Simulation summary

## the reaction SiHCl3* → SiCl3* + H* on Si-terminated C54-TiSi2(111) precovered with 8.8 Si per nm², 1.36 nm² cell
rev-vdW-DF2 results
remark: not checked against measurements
reaction energy (each species adsorbed separately): -0.59 eV

## the reaction CHNH2* → CHNH* + H* on N/Ti-terminated TiN(100)
r2SCAN+rVV10//rev-vdW-DF2 results
remark: the same calculation in rev-vdW-DF2 missed its lab check; the barrier may be too low, as DFT didn't follow the whole path
activation barrier from the adsorbed reactant: 1.09 eV

## bixbyite In2O3, Cu at the In position (Cu_{In}), charge +1, spin 3/2, on the In site with 6 O at a mean 2.18 Å, about C1 symmetry, nucleus: Cu with 6 O at 1.99 to 2.08 Å, part of the defect and with the most spin
DFT-HSE06 results
remark: transition-metal guests' couplings missed their lab check; the ground state is unsure; much of the isotropic part may be the PAW potential's error; the orbital term is left out, and may be large
isotropic ⁶³Cu hyperfine coupling a: -217 MHz

## vacancy-compensated Al-doped HfO2 (monoclinic, P21/c) with 12.5% Al on cation sites and 3.12% vacancies on O sites, stress-free, one quasi-random Hf28Al4O62 cell
r2SCAN+rVV10 results
density: 9.526 g/cm³
effective polar phonon frequency: 343 cm-1